First-principles data

HfRhCuZn in F-43m, no. 216, (110) facet, 10.9 Å slab / HSE / work function Φ: 4.21 eV
NbRu6Al5 in Immm, no. 71, (001) facet, 6.4 Å slab / SG4 / work function Φ: 4.62 eV
Ti2TaZn in P4/mmm, no. 123, (110) facet, 4.5 Å slab / r²SCAN / work function Φ: 4.33 eV
HfNi2B2 in I4/mmm, (100) surface, 8.5 Å film / r²SCAN / work function Φ: 4.47 eV
AgCu2Al in P4mm, no. 99, (110) facet, 10.9 Å slab / HSE / work function Φ: 4.62 eV
Sr2Ir2Si in C2/c, no. 15, (100) facet, 9.6 Å slab / v2-sregTM / work function Φ: 2.85 eV
TiNb3C2N2 in I4/mmm, no. 139, (100) facet, 6.6 Å slab / HSE / work function Φ: 3.18 eV
WRu2 in I41/amd, (001) surface, 11.7 Å film / r²SCAN / work function Φ: 4.94 eV
ScAuSn in P6_3mc, no. 186, (10-10) facet, 7.8 Å slab / GGA-PBEsol / work function Φ: 4.59 eV
WTi2VO8 in Cmmm, no. 65, (100) facet, 9.8 Å slab / GGA-PBEsol (remark: not the ground state) / work function Φ: 5.02 eV
V3Al in Cmmm, no. 65, (010) facet, 6.4 Å slab / WC / work function Φ: 4.68 eV
AuCu2Zn, film, in (110) orientation,, ~9 Å thick ({101} of the parent tetragonal lattice) / HSE / work function Φ: 4.80 eV
PtAg2 in P-3m1, no. 164, (10-11) facet, 11.4 Å slab / HSE / work function Φ: 4.46 eV
RhCo2NiAl4 in R-3m, no. 166, (10-10) facet, 3.5 Å slab / HSE (remark: doubtful) / work function Φ: 4.16 eV
Ag5Cu4 in Fmmm, no. 69, (010) facet, 8.1 Å slab / HSE / work function Φ: 4.15 eV
Zr4AuIn3 in P4/mmm, no. 123, (110) facet, 11.0 Å slab / GGA-PBEsol / work function Φ: 3.92 eV
TiTaIr2 in P4/mmm, no. 123, (110) facet, 10.2 Å slab / r2SCAN-L / work function Φ: 4.42 eV
AuBi2Sb in R-3m, no. 166, (10-10) facet, 5.0 Å slab / DFT-LDA / work function Φ: 4.06 eV
Sc2SnN in P6_3/mmc, no. 194, (11-20) facet, 8.2 Å slab / HSE / work function Φ: 3.19 eV
W2MoGe2Si4 in I4mm, no. 107, (110) facet, 9.1 Å slab / rev-vdW-DF2 / work function Φ: 4.54 eV
Sc3Ta2NbC6, film, in (010) orientation,, ~14 Å slab cut parallel to {11-20} of the hexagonal parent structure, with Hf occupying the outermost Sc sites / HSE / work function Φ: 3.95 eV
Zr4In2N in I41/amd, (001) surface, 13.8 Å film / HSE / work function Φ: 3.88 eV
Mg5In in R32, (10-10) surface, 6.3 Å film / r²SCAN / work function Φ: 3.55 eV
TaNi4Ga in C2/m, no. 12, (100) facet, 6.4 Å slab / vdW-DF3-opt1 / work function Φ: 4.95 eV
SiTe, Al_{Si} defect in a sheet, 1/18 substitution / r²SCAN (remark: doubtful) / work function Φ: 4.57 eV
ZrMnRh2 in Fm-3m, no. 225, (110) facet, 4.4 Å slab / GGA-PBEsol / work function Φ: 4.16 eV
Zr3FeAl3Si2 in P-62m, no. 189, (10-10) facet, 22.8 Å slab / vdW-DF3-opt2 / work function Φ: 3.88 eV
epsilon-FeSi-type NiSi, (001) facet, 8.9 Å slab / r²SCAN / work function Φ: 4.80 eV; vs lab value: NiSi (Pnma): work function = 4.84 eV
Ta5Rh4Pd in P4/mmm, no. 123, (101) facet, 11.2 Å slab / r2SCAN+SOC / work function Φ: 4.11 eV
MAX-phase Nb2GaC, (11-20) facet, 4.7 Å slab / optPBE-vdW / work function Φ: 3.81 eV
RhAsP in P21/c, (001) surface, 11.0 Å film / DFT-LDA / work function Φ: 5.04 eV
Sc3RuRh2Ga3 in P-62m, no. 189, (10-10) facet, 12.6 Å slab / r2SCAN+SOC / work function Φ: 3.91 eV